Calculated properties

[r²SCAN] cubic scandium trialuminide (Al₃Sc) in Pm-3m, L1_2 structure, at 4 GPa hydrostatic pressure, uniaxial tension along [100], other stresses relaxed, stress and strain measured from the pressurized state (remark: past the first instability in r2SCAN): spacing of the Al-Al neighbours stretched most by the load at 15% strain in tension = 3.041 Å, spacing of the Al-Al neighbours stretched most by the load at 17.5% strain in tension = 3.075 Å, spacing of the Al-Al neighbours stretched most by the load at 20% strain in tension = 3.111 Å, spacing of the Al-Al neighbours stretched most by the load at 22.5% strain in tension = 3.148 Å, spacing of the Al-Al neighbours stretched most by the load at 25% strain in tension = 3.185 Å, spacing of the Al-Al neighbours stretched most by the load at 27.5% strain in tension = 3.221 Å